Calculated properties

| Crystal | Space group | Theory | Static dielectric constant |
|---|---|---|---|
| Zr2O(AsO4)2 | C2/m | r2SCAN meta-GGA | 11 |
| Ni2Fe3P6TeO24 | R3 | r2SCAN+U and HSE06 | 10 |
| Rb2Sr2(CO3)3 | I2_13 | r2SCAN meta-GGA | 8 |
| double perovskite Sr2CuTeO6 | - | r2SCAN and HSE06 | 14 |